Calculated properties

freestanding HfO₂ membrane with (011) faces and 8 cation layers, derived from the polar oIII polymorph (Pca2_1), polar c axis, OH⁻ groups added to the positive face and H⁺ ions to the negative face, 2 of each per 37 Å² surface cell | r2SCAN+rVV10 (remark: not checked against measurements; it may have no barrier to the lower form; only metastable) | percentage change from bulk in the separation of cation layers 7 and 8 (labelled from the positively polarised face) -4.7 %
freestanding Hf₀.₅Zr₀.₅O₂ membrane with (101) faces and 8 cation layers, derived from the polar oIII polymorph (Pca2_1), polar axis c, Hf and Zr in alternate planes, in-plane lattice relaxed, with areas as cut, with 1 × (OH⁻ added on the positive face and H⁺ added on the negative face) per 37 Å² cell | r2SCAN+rVV10 (remark: not checked against measurements) | percentage change from bulk in the separation of cation layers 7 and 8 (labelled from the positively polarised face) -9.2 %